Calculated properties

1. SnTiZr in P6$_3$/mmc: r²SCAN calculated band gap E$_g$ 0.00 eV